First-principles data

Within HSE06 on r²SCAN geometries, the P vacancy at the In-core 90° Shockley partial in indium(III) phosphide [F4̄3m] (Burgers vector 1/6⟨112⟩, line along ⟨110⟩, glide plane (111), core structure: glide set, with the double-period reconstruction, one defect per 16.7 Å of line) (remark: not checked against measurements) is found to have a stable q (core site, EF 64% of the way from VBM to CBM) of 1 e, an equilibrium charge state q in the bulk for EF = E_VBM + 64% of Eg of 1 e, a charge transition level ε(+3/+1) in the bulk, relative to the VBM of 0.28 eV and a charge transition level ε(+1/-1) in the bulk, relative to the VBM of 1.07 eV.
Nickel on the aluminum sublattice at a threading screw dislocation with b = [0001] in aluminum nitride [P6₃mc] (b = [0001], u = [0001], lowest-energy core of those found, linear defect density 1/(10.0 Å)) was studied in HSE06 on r²SCAN geometries (remark: not checked against measurements), where its most stable charge state at the dislocation core with the Fermi level at mid-gap equals -1 e, its ground-state charge of the defect in bulk material away from the dislocation, EF at the middle of the band gap equals -1 e, its +1/0 charge-state transition energy at the dislocation core, referenced to the bulk valence band edge equals 1.87 eV, its 0/-1 charge-state transition energy at the dislocation core, referenced to the bulk valence band edge equals 2.79 eV, its charge transition level ε(+1/0) in the bulk, relative to the VBM equals 0.16 eV and its charge transition level ε(0/-1) in the bulk, relative to the VBM equals 2.21 eV.